Q: What does DFT-PBEsol give for MoWNbTa (space group #139) ((001) plane strained biaxially by -1.5%) (remark: without LO-TO splitting)?
A: The highest-frequency Γ mode without LO–TO splitting is 257 cm⁻¹.

Q: What does DFT-PBEsol give for SnC (tin carbide) (space group #156) (remark: without LO-TO splitting)?
A: The highest-frequency Γ mode without LO–TO splitting is 653 cm⁻¹.

Task: estimate the DFT-r2SCAN result for Rb₃BAs₂ (space group #15) (external pressure of 3 GPa) (remark: without LO-TO splitting).
Answer: highest-frequency Γ mode without LO–TO splitting 1036 cm⁻¹

Q: What does SOGGA give for TiAl3-type InPd₃ (space group #139) (remark: without LO-TO splitting)?
A: The highest-frequency Γ mode without LO–TO splitting is 213 cm⁻¹.

Q: What does DFT-PBEsol give for NiAl (space group Cmcm) (remark: without LO-TO splitting)?
A: The highest-frequency Γ mode without LO–TO splitting is 409 cm⁻¹.

Task: estimate the PET-OMAD-S (machine-learned potential) result for InCu₂BTe₂Se₂ (space group #1) (remark: without LO-TO splitting).
Answer: highest-frequency Γ mode without LO–TO splitting 520 cm⁻¹

Task: estimate the DFT-PBEsol result for Al₂Ni₃Si (space group #123) (remark: without LO-TO splitting).
Answer: highest-frequency Γ mode without LO–TO splitting 359 cm⁻¹

Q: What does DFT-HSE06 give for Sn₂AuAg₃ (space group #164) (remark: without LO-TO splitting)?
A: The highest-frequency Γ mode without LO–TO splitting is 131 cm⁻¹.